Calculated properties

[r²SCAN+rVV10] hexagonal Zr₃Co₂PdAl₃ intermetallic in P6̄2m, #189, (101̄0) face, 12.0 Å slab: surface formation energy = 2.51 J/m2
[DFT-PBEsol] RhO2 in Pa-3, (110) surface, 6.8 Å film: surface formation energy = 1.87 J/m2
[DFT-r2SCAN] orthorhombic ZrAg₄ intermetallic in Immm, #71, (001) face, 7.3 Å slab: surface formation energy = 0.94 J/m2
[DFT-HSE06] Ra2LaOsO6 in Fm-3m, (110) surface, 9.1 Å film (remark: not the ground state; doubtful: it includes the strain energy of another functional's geometry): surface formation energy = 1.26 J/m2
[r²SCAN+D3(BJ)-ATM] (101̄1) rhombohedral lanthanum niobium oxide La₆NbO₁₂ surface in R3̄, #148, 13.2 Å slab: surface formation energy = 1.15 J/m2
[N12] (112̄0) hexagonal lanthanum gold arsenide LaAuAs surface in P6₃/mmc, #194, 8.8 Å slab (remark: doubtful: it includes the strain energy of another functional's geometry): surface formation energy = 0.80 J/m2
[SG4] (010) monoclinic magnesium tin zinc oxide MgSnZn₂O₄ surface in Cm, #8, 8.4 Å slab (remark: doubtful: it includes the strain energy of another functional's geometry): surface formation energy = 0.53 J/m2
[DFT-PBEsol] ErZn2 in Imma, (110) surface, 3.7 Å film: surface formation energy = 1.21 J/m2